Computed values

DD-PBE0 on HSE06 geometries run on 4H-SiC in P63mc, B on C's site next to interstitial H, 4H polytype, charge -1, spin 1/2, on the quasi-cubic site of C, about Cs symmetry, nucleus: Si with 1 H at 1.68 Å, 3 C at 1.87 to 1.90 Å and 1 B at 1.98 Å, 1.68 Å from the atom with the most spin (remark: this charge is never the stable one; the isotropic part lacks core polarization) finished: ²⁹Si Fermi contact term = -39.3 MHz, axial spin-dipolar term b of the ²⁹Si A-tensor (A∥ = a_iso + 2b) = -4.39 MHz
DD-PBE0 on HSE06 geometries run on diamond cubic Si in Fd-3m, Sb–vacancy pair (Sb_Si–V_Si), charge 0, spin 1/2, about Cs symmetry, nucleus: Si with 4 Si at 2.34 to 2.38 Å, 5.92 Å from the atom with the most spin, mean of 2 alike (remark: the ground state is unsure; the isotropic part lacks core polarization) finished: ²⁹Si Fermi contact term = -10.9 MHz, axial spin-dipolar term b of the ²⁹Si A-tensor (A∥ = a_iso + 2b) = -2.85 MHz
HSE06 run on β-Si3N4 in P63/m, As on N's site, charge -1, spin 1/2, on the N site with 3 Si at a mean 1.74 Å, about C1 symmetry, nucleus: Si with 4 N at 1.73 to 1.76 Å, 3.17 Å from the atom with the most spin (remark: this charge is never the stable one; the isotropic part lacks core polarization) finished: ²⁹Si Fermi contact term = -81.8 MHz, axial spin-dipolar term b of the ²⁹Si A-tensor (A∥ = a_iso + 2b) = -3.65 MHz